First-principles data

We ran HSE06 hybrid DFT on F_i-C_Si in silicon (most stable geometry for each charge state) and found that its lowest principal elastic dipole moment at charge +1 and E_F = E_v (positive sign: defect expands the lattice) is -12.0 eV, its intermediate principal double-force moment of the defect (elastic dipole, positive = expansive), charge +1, Fermi level at the top of the valence band is -11.3 eV and its largest eigenvalue of the defect force-dipole tensor at charge +1, with the Fermi level at the valence band edge (positive when the defect expands the lattice) is 0.8 eV.
When v_Si in 4H-silicon carbide [P6_3mc] (most stable geometry for each charge state) is calculated with HSE06 hybrid DFT (remark: not checked against measurements), the lowest principal elastic dipole moment at charge -1 and E_F = E_v (positive sign: defect expands the lattice) is 2.3 eV, the intermediate principal double-force moment of the defect (elastic dipole, positive = expansive), charge -1, Fermi level at the top of the valence band is 2.3 eV and the largest eigenvalue of the defect force-dipole tensor at charge -1, with the Fermi level at the valence band edge (positive when the defect expands the lattice) is 6.0 eV.
We ran r2SCAN meta-GGA on C_O-C_O in monoclinic gallium(III) oxide (most stable geometry for each charge state) (remark: the supercell may bias an open shell's anisotropy; not checked against measurements) and found that its lowest principal elastic dipole moment at charge -1 and E_F = E_v (positive sign: defect expands the lattice) is 0.2 eV, its intermediate principal double-force moment of the defect (elastic dipole, positive = expansive), charge -1, Fermi level at the top of the valence band is 11.9 eV and its largest eigenvalue of the defect force-dipole tensor at charge -1, with the Fermi level at the valence band edge (positive when the defect expands the lattice) is 13.3 eV.
When Al on Zr's site next to interstitial H in HfZrO4 [Pc] (an ordered alloy, in its lowest form at each charge) is calculated with DD-r2SCAN (remark: not checked against measurements), the lowest principal elastic dipole moment at charge -2 and E_F = E_v (positive sign: defect expands the lattice) is -5.2 eV, the intermediate principal double-force moment of the defect (elastic dipole, positive = expansive), charge -2, Fermi level at the top of the valence band is -2.5 eV and the largest eigenvalue of the defect force-dipole tensor at charge -2, with the Fermi level at the valence band edge (positive when the defect expands the lattice) is 11.8 eV.
We ran DFT (PBEsol) on interstitial Na in theta-Al2O3 [C2/m] (in the lowest form on its migration path) (remark: a rival form or path lies close; not checked against measurements) and found that its lowest principal elastic dipole moment at charge +1 and E_F = E_v (positive sign: defect expands the lattice) is 3.3 eV, its intermediate principal double-force moment of the defect (elastic dipole, positive = expansive), charge +1, Fermi level at the top of the valence band is 15.8 eV and its largest eigenvalue of the defect force-dipole tensor at charge +1, with the Fermi level at the valence band edge (positive when the defect expands the lattice) is 20.4 eV.
When C on O's site next to a vacancy of O in HfO2 [Pca21] (in the lowest form on its migration path) is calculated with DFT (PBEsol) (remark: a rival form or path lies close; not checked against measurements), the lowest principal elastic dipole moment at charge -2 and E_F = E_v (positive sign: defect expands the lattice) is 4.2 eV, the intermediate principal double-force moment of the defect (elastic dipole, positive = expansive), charge -2, Fermi level at the top of the valence band is 6.9 eV and the largest eigenvalue of the defect force-dipole tensor at charge -2, with the Fermi level at the valence band edge (positive when the defect expands the lattice) is 12.5 eV.
When Ru_i in m-zirconium dioxide (most stable configuration on the diffusion path) is calculated with HSE06 hybrid DFT (remark: a rival form or path lies close; the supercell may bias an open shell's anisotropy; not checked against measurements), the lowest principal elastic dipole moment at charge +4 and E_F = E_v (positive sign: defect expands the lattice) is 0.0 eV, the intermediate principal double-force moment of the defect (elastic dipole, positive = expansive), charge +4, Fermi level at the top of the valence band is 21.2 eV and the largest eigenvalue of the defect force-dipole tensor at charge +4, with the Fermi level at the valence band edge (positive when the defect expands the lattice) is 28.5 eV.
We ran DFT (PBEsol) on Zn_i in aluminum nitride (most stable configuration on the diffusion path) (remark: a rival form or path lies close; not checked against measurements) and found that its lowest principal elastic dipole moment at charge +2 and E_F = E_v (positive sign: defect expands the lattice) is 7.4 eV, its intermediate principal double-force moment of the defect (elastic dipole, positive = expansive), charge +2, Fermi level at the top of the valence band is 9.8 eV and its largest eigenvalue of the defect force-dipole tensor at charge +2, with the Fermi level at the valence band edge (positive when the defect expands the lattice) is 26.2 eV.
We ran r2SCAN meta-GGA on Ir_i in beta-silicon nitride (most stable geometry for each charge state) (remark: the supercell may bias an open shell's anisotropy; not checked against measurements) and found that its lowest eigenvalue of the elastic dipole tensor in charge state 0 (positive for lattice expansion) is 5.2 eV, its second-largest principal component of the elastic dipole tensor for charge state 0 (positive if the defect expands the lattice) is 7.1 eV and its elastic dipole tensor, max. principal value (q = 0, > 0 for expansion) is 11.1 eV.
We ran HSE06 hybrid DFT on interstitial Fe in α-quartz SiO2 [P3221] (in its lowest form at each charge) (remark: the supercell may bias an open shell's anisotropy; not checked against measurements) and found that its lowest principal elastic dipole moment at charge +1 and E_F = E_v (positive sign: defect expands the lattice) is 1.0 eV, its intermediate principal double-force moment of the defect (elastic dipole, positive = expansive), charge +1, Fermi level at the top of the valence band is 1.5 eV and its largest eigenvalue of the defect force-dipole tensor at charge +1, with the Fermi level at the valence band edge (positive when the defect expands the lattice) is 4.5 eV.
When P_Ga in gallium nitride (most stable geometry for each charge state) is calculated with r2SCAN meta-GGA (remark: not checked against measurements), the lowest principal elastic dipole moment at charge +2 and E_F = E_v (positive sign: defect expands the lattice) is -9.6 eV, the intermediate principal double-force moment of the defect (elastic dipole, positive = expansive), charge +2, Fermi level at the top of the valence band is -3.7 eV and the largest eigenvalue of the defect force-dipole tensor at charge +2, with the Fermi level at the valence band edge (positive when the defect expands the lattice) is -3.7 eV.
When v_C-As_C in cubic diamond (carbon) (most stable geometry for each charge state) is calculated with HSE06 hybrid DFT, the lowest principal elastic dipole moment at charge +1 and E_F = E_v (positive sign: defect expands the lattice) is -14.6 eV, the intermediate principal double-force moment of the defect (elastic dipole, positive = expansive), charge +1, Fermi level at the top of the valence band is 30.4 eV and the largest eigenvalue of the defect force-dipole tensor at charge +1, with the Fermi level at the valence band edge (positive when the defect expands the lattice) is 30.4 eV.
We ran HSE06 hybrid DFT on F_i-F_i in monoclinic IGZO [P2/m] (cation-ordered supercell, global-minimum configuration found per charge state) (remark: not checked against measurements) and found that its lowest eigenvalue of the elastic dipole tensor in charge state 0 (positive for lattice expansion) is 14.8 eV, its second-largest principal component of the elastic dipole tensor for charge state 0 (positive if the defect expands the lattice) is 20.7 eV and its elastic dipole tensor, max. principal value (q = 0, > 0 for expansion) is 28.9 eV.